First-principles data

indium(I) selenide in C2/m, +2.4% biaxial strain in the (100) plane
functional: r²SCAN
near-Fermi-level density of states (DOS, window half-width ≈ 0.2 eV): 0.126 states/eV per atom

SnV in P6/mmm, -2% biaxial strain in the (10-10) plane
functional: PBEsol
near-Fermi-level density of states (DOS, window half-width ≈ 0.2 eV): 0.792 states/eV per atom
energy difference ΔE with respect to the unstrained lattice: 12.29 meV/atom
avg. in-plane stress (+ = tension): -5.193 GPa

Zn5AgIr2 in I4/mmm
functional: PBEsol
near-Fermi-level density of states (DOS, window half-width ≈ 0.2 eV): 0.373 states/eV per atom

PuGe3 in Pm-3m
functional: PBEsol
remark: not the ground state
near-Fermi-level density of states (DOS, window half-width ≈ 0.2 eV): 1.625 states/eV per atom
Fermi-surface average of v_F: 2.121 10⁵ m/s
spin polarisation of the electronic states near the Fermi level: 61.50 %
maximum spin magnetic moment on a single atom: 4.561 μ_B

Ta2PdSi2 in P4/mbm
functional: WC
near-Fermi-level density of states (DOS, window half-width ≈ 0.2 eV): 0.505 states/eV per atom

Ag2F3 in R-3c, started as R-3
functional: r²SCAN
near-Fermi-level density of states (DOS, window half-width ≈ 0.2 eV): 0.422 states/eV per atom
E − E(R-3c): 0.00 meV/atom

GeSi6C in Amm2, +1.5% uniaxial strain along [001]
functional: MVS
near-Fermi-level density of states (DOS, window half-width ≈ 0.2 eV): 0.044 states/eV per atom

SnTlFe6 in P4/mmm
functional: OFR2
near-Fermi-level density of states (DOS, window half-width ≈ 0.2 eV): 0.933 states/eV per atom
spin polarisation of the electronic states near the Fermi level: -54.14 %
maximum spin magnetic moment on a single atom: 2.592 μ_B

Ti2ZrSe2Te4 in P3m1, +1.6% biaxial strain in the (0001) plane, other dimensions held
functional: MS-B86bl
near-Fermi-level density of states (DOS, window half-width ≈ 0.2 eV): 0.523 states/eV per atom

tungsten diarsenide in C2/m, +2.4% biaxial strain in the (001) plane, other dimensions held
functional: r²SCAN
near-Fermi-level density of states (DOS, window half-width ≈ 0.2 eV): 0.425 states/eV per atom
energy difference ΔE with respect to the unstrained lattice: 19.96 meV/atom
avg. in-plane stress (+ = tension): 7.338 GPa

CuLa2N3 in Immm, -1.2% biaxial strain in the (100) plane
functional: PBEsol
near-Fermi-level density of states (DOS, window half-width ≈ 0.2 eV): 0.621 states/eV per atom
maximum spin magnetic moment on a single atom: 0.103 μ_B
energy difference ΔE with respect to the unstrained lattice: 3.798 meV/atom
avg. in-plane stress (+ = tension): -3.679 GPa

AlPt2Lu in Fm-3m, on the lattice of ScPt2Al
functional: r²SCAN
near-Fermi-level density of states (DOS, window half-width ≈ 0.2 eV): 0.381 states/eV per atom
Fermi-surface average of v_F: 8.690 10⁵ m/s

InTlSe in C2/m, +1% biaxial strain in the (001) plane
functional: LDA
near-Fermi-level density of states (DOS, window half-width ≈ 0.2 eV): 0.234 states/eV per atom

molybdenum trichloride in Pm-3m
functional: PBEsol
near-Fermi-level density of states (DOS, window half-width ≈ 0.2 eV): 1.156 states/eV per atom
Fermi-surface average of v_F: 3.993 10⁵ m/s

1T-HfTe2 in P-3m1
functional: LDA
near-Fermi-level density of states (DOS, window half-width ≈ 0.2 eV): 0.315 states/eV per atom
Fermi-surface average of v_F: 5.610 10⁵ m/s

In2AuNi2Cu in Cmmm, +3% uniaxial strain along [001]
functional: LDA
near-Fermi-level density of states (DOS, window half-width ≈ 0.2 eV): 0.611 states/eV per atom

PtBaSi3 in I4mm, -4.5% biaxial strain in the (001) plane
functional: AM05
near-Fermi-level density of states (DOS, window half-width ≈ 0.2 eV): 0.283 states/eV per atom

Rh7Fe in I4/mmm
functional: r²SCAN
near-Fermi-level density of states (DOS, window half-width ≈ 0.2 eV): 1.096 states/eV per atom
spin polarisation of the electronic states near the Fermi level: 10.62 %
maximum spin magnetic moment on a single atom: 3.472 μ_B

ZnRh2Ba2 in R-3m, +1.6% biaxial strain in the (10-10) plane
functional: PBEsol
remark: doubtful
near-Fermi-level density of states (DOS, window half-width ≈ 0.2 eV): 1.072 states/eV per atom

ZnPd2In in P63/mmc
functional: PBEsol
remark: doubtful
near-Fermi-level density of states (DOS, window half-width ≈ 0.2 eV): 0.370 states/eV per atom

Nb3FeCu in Fmmm, on the lattice of Zr3FeCu
functional: r²SCAN
near-Fermi-level density of states (DOS, window half-width ≈ 0.2 eV): 1.172 states/eV per atom

Pt3TcO6 in Cmmm, +3% biaxial strain in the (010) plane
functional: HSE06
near-Fermi-level density of states (DOS, window half-width ≈ 0.2 eV): 0.155 states/eV per atom
energy difference ΔE with respect to the unstrained lattice: 27.68 meV/atom
avg. in-plane stress (+ = tension): 13.03 GPa

InFe2Nb2 in P4/mbm
functional: PBEsol
near-Fermi-level density of states (DOS, window half-width ≈ 0.2 eV): 0.825 states/eV per atom

Cu3Hg5 in P4/mmm
functional: HSEsol
remark: doubtful: it relaxed to a cell whose proportions differ from the given one's by over 8%
near-Fermi-level density of states (DOS, window half-width ≈ 0.2 eV): 0.230 states/eV per atom